Computed values

According to DFT-HSE06, AlCu2Ti (Fm-3m) has a formation enthalpy of -0.30 eV/atom.
According to DFT-PBEsol, Mg3Sc2La (P4/mmm) (remark: without LO-TO splitting) has a highest optical phonon frequency at Γ of 265 cm^-1.
At the DFT-r2SCAN level, Sc3Sb2Se (Immm) (-3.6% [100] uniaxial strain, lateral dimensions fixed) shows a lowest zone-center optical phonon frequency (negative if imaginary) of 67.70 cm^-1.
According to DFT-PBEsol, ZnMgSe2 (P3m1) (pressurized to 3 GPa) has a lowest zone-center optical phonon frequency (negative if imaginary) of 44.68 cm^-1, an orientation-averaged phonon thermal conductivity at 300 K of 8.515 W m⁻¹ K⁻¹, a κ_lat ⊥ c at 300 K of 9.182 W m⁻¹ K⁻¹, a lattice thermal conductivity parallel to c (300 K) of 7.181 W m⁻¹ K⁻¹ and a directionally averaged lattice thermal conductivity at 300 K without isotope scattering of 8.871 W m⁻¹ K⁻¹.
According to DFT-PBEsol, V2BC (Amm2) (remark: without LO-TO splitting) has a highest optical phonon frequency at Γ of 681 cm^-1.
At the HSE12s level, Mg3LiRbO4 (Cm) (lattice fixed to that of RbLiCd3O4) shows a theoretical VBM–CBM gap of 4.34 eV.
According to DFT-PBEsol, AlTl3Ca2 (Cm) has a lowest zone-center optical phonon frequency (negative if imaginary) of 30.61 cm^-1.
At the rev-vdW-DF2 level, IrSe2 (P42/mnm) (remark: without LO-TO splitting) shows a highest optical phonon frequency at Γ of 274 cm^-1.
According to DFT-r2SCAN, ZnSrO2 (R-3m) (pressurized to 6 GPa) has a lowest zone-center optical phonon frequency (negative if imaginary) of 116.3 cm^-1.
At the DFT-r2SCAN level, Y2SbSe (C2/m) shows a lattice parameter a of 6.012 Å, a unit-cell edge length b of 6.000 Å, a cell parameter along the c axis of 6.002 Å, a calculated density of 5.808 g/cm3, a mean nearest-neighbour (NN) spacing of 3.000 Å and an average distance d_avg from Se to the 6 nearest atoms of 3.002 Å.
According to DFT-r2SCAN, ScTiCu4In2 (P4/mmm) has a lattice parameter a of 4.444 Å, a cell parameter along the c axis of 6.260 Å, a calculated density of 7.745 g/cm3 and a mean nearest-neighbour (NN) spacing of 2.698 Å.
According to optB88-vdW, SnTi2S2Se4 (C2) has a formation enthalpy of -0.98 eV/atom.